Crystal  Case  Functional  Remark  Lower bound on the transition state's imaginary frequency [cm-1]
α-Al2O3(0001) hydroxylated to 15.3 bridging OH/nm²  reaction O-H* + GeMe4 → O-GeMe3* + CH4 (first ligand exchange), 1.37 nm² supercell  r²SCAN+rVV10  so low a frequency is only rough  42